DFT results

compound	space group	method	volume [Å³ per atom]
AlLaZn	Imm2, No. 44	HSE12s	23.5
In2Ga2Al2SbAs5	P1	PBEsol	25.4
ordered CuIn$_{0.5}$Ga$_{0.5}$Te$_2$	I-4, No. 82	HSE06	29.1
Hf$_4$W	I4/m, No. 87	r2SCAN	20.9